DFT results

hexagonal gallium telluride (P6₃/mmc) by HSE06+D3 → formation energy -0.39 eV per atom [expt.: GaTe (C2/m): formation enthalpy -78.8 kJ/mol (298 K, calorimetry)]
Mg₃Si₂Te₆ (P3̄1c) by G0W0 with the Wannier-Mott model (from r2SCAN) → energy of the lowest direct exciton by G0W0 and the Bethe-Salpeter equation 2.50 eV
BaAg₂CuTe₃ (barium silver copper telluride) (C2/m) by the learned potential PET-MAD → height above the crystal of the lowest other structure found, in a learned potential at its own relaxed structures 0.0 meV per atom
NaCl-type indium antimonide by r2SCAN+rVV10 → net magnetic moment 0.00 μB per atom